Ta substituting for In (7-fold site) in Pd3In7 (space group Im-3m) (1 in 28) was studied in r2SCAN+D3(BJ), where its substitution energy equals 2.33 eV.
Si substituting for P (site 2 of 2) in Ga4P3Sb (space group I-42m) (1 in 12) was studied in rMS-RPBEl (remark: doubtful), where its net spin moment of the cell equals 0.263 μB and its largest spin moment on one atom equals 0.038 μB.
Within vdW-DF-C09, a neutral Ni vacancy (site 2 of 3) in IrPd$_{3}$Ni$_{4}$Si$_{8}$ (space group Cm, monoclinic) (32-atom host supercell) is found to have a density of states within about 0.4 eV of the Fermi level of 0.312 states/eV per atom.
Within HISS, a neutral In vacancy in a sheet of InGa$_{3}$Se$_{4}$ (32-atom host supercell) (remark: doubtful) is found to have an ionization potential of 6.42 eV.
Within MACE-MPA-0 (machine-learned potential), neutral antisite Au on the Zr sublattice in Heusler ZrAu$_{2}$In (32-atom supercell, referenced to the pure elements) is found to have a formation energy of 1.76 eV.
Within HSE06, a neutral Ga-on-In antisite in Mg2In3GaO8 (space group R-3m) (56-atom cell, from the pure elements) (remark: doubtful: it includes the strain energy of another functional's geometry) is found to have a formation energy of -0.89 eV.
The (100) surface of InGaS$_{2}$ (space group P2$_{1}$/m, monoclinic) (t$_{film}$ = 12.7 Å) was studied in HSE06, where its calculated smallest direct gap equals 2.081 eV.
The (100) surface of Ga$_{2}$AsSb (space group Pmn2$_{1}$, orthorhombic) (t$_{film}$ = 10.4 Å) was studied in HISS, where its ionization potential equals 5.33 eV.
Within r2SCAN+D3(BJ), a 2D form of NiV$_{2}$Se$_{6}$ (space group C2/m, monoclinic) (2-layer) is found to have a calculated band gap of 0.00 eV.
Ca2Mg5As3N2 (space group I4/mmm) was studied in r2SCAN, where its lattice constant a equals 4.221 Å and its lattice constant c equals 23.57 Å.
BaAuAgGe$_{2}$ (space group I-4m2, tetragonal) was studied in r2SCAN+SOC, where its calculated band gap equals 0.00 eV.
Within PBEsol, neutral antisite Ba on the Sr sublattice in BaSrZn$_{2}$ (space group R3m, rhombohedral) (28-atom supercell, referenced to the pure elements) is found to have a formation energy of 0.00 eV.